{"compound": "MgGa2SnN4", "space_group": "I-42m", "method": "r2SCAN meta-GGA", "crystallographic density Dx [g/cm3]": 5.58, "energy relative to competing phases [meV per atom]": 43, "cohesive energy Ec [eV atom⁻¹]": 4.24}
{"compound": "CaTi3Bi4", "space_group": "Fmmm", "method": "r2SCAN meta-GGA", "crystallographic density Dx [g/cm3]": 8.68, "energy relative to competing phases [meV per atom]": -51, "cohesive energy Ec [eV atom⁻¹]": 3.61, "D(EF) [per eV per atom]": 0.34}
{"compound": "CaMgGeO4", "space_group": "Pnma", "method": "r²SCAN+rVV10", "crystallographic density Dx [g/cm3]": 3.77, "energy relative to competing phases [meV per atom]": 5, "cohesive energy Ec [eV atom⁻¹]": 5.52}
{"compound": "ordered Zr0.25Ti0.75N", "space_group": "R-3m", "method": "r2SCAN meta-GGA", "crystallographic density Dx [g/cm3]": 5.96, "energy relative to competing phases [meV per atom]": 46, "cohesive energy Ec [eV atom⁻¹]": 6.76, "D(EF) [per eV per atom]": 0.40}